{"formula": "Hf0.5Zr0.5O2:Ba (Pca2₁, 6.25% cation-site substitution, 3.12% of O sites vacant for charge balance)", "case": "ε = -2% (biaxial), (001) film, Hf15Zr15Ba2O62 SQS supercell, uniform P reversal along the tetragonal-mediated path", "xc": "HSE06 on r2SCAN+rVV10 geometries", "remark": "not checked against measurements; the tetragonal structure is distorted; the reversed state isn't stable", "barrier to reach the tetragonal phase [meV per formula unit]": 40.9}
{"formula": "Hf0.25Zr0.75O2:Sr (Pca2₁, 6.25% cation-site substitution, 3.12% of O sites vacant for charge balance)", "case": "zero external stress, single Zr23Hf7Sr2O62 SQS cell, concerted ferroelectric switching via tetragonal geometry", "xc": "r2SCAN+rVV10", "remark": "not checked against measurements; the tetragonal structure is distorted; the reversed state isn't stable", "barrier to reach the tetragonal phase [meV per formula unit]": 31.9}